crystal; space group; system; functional; result
SnAgZr; P63mc; -; LAK; electronic density of states near the Fermi level (within about 0.2 eV) 0.314 states/eV per atom
SnSi7; I-42m; -3% biaxial strain in the (001) plane; rev-vdW-DF2; atomic volume 21.1 Å3/atom
copper trifluoride; R-3c; +1.2% biaxial strain in the (10-10) plane; r2SCAN meta-GGA; atomic volume 12.0 Å3/atom
NbLiNa2S4; P-42m; -; HSE06 hybrid DFT; electron band mass 1.74 mₑ
NiPt2Fe; P4/mmm; -2.25% uniaxial strain along [001]; r2SCAN+rVV10; magnetization M 1.29 μ_B/atom
MgZn4S4Te; P1; -; r2SCAN meta-GGA; electron band mass 0.19 mₑ
Al2InP3; Imm2; on the lattice of InAl2As3; GLLB-SC; orientationally averaged effective hole mass (harmonic average) 0.353 mₑ
MgLa2Ca; P4/mmm; -; r2SCAN meta-GGA; "basal-plane ρe-ph at 300 K 68.90 uOhm cm; c-axis electron-phonon resistivity at 300 K 77.11 uOhm cm; e-ph coupling constant 0.326; electron mean free path at 300 K 4.361 nm"